Calculated properties

NbVF6 (space group P-1, no. 2) by r2SCAN+U → E_VBM − E_VBM(opposite spin) 5.79 eV, opposite-spin CBM relative to the overall CBM 0.55 eV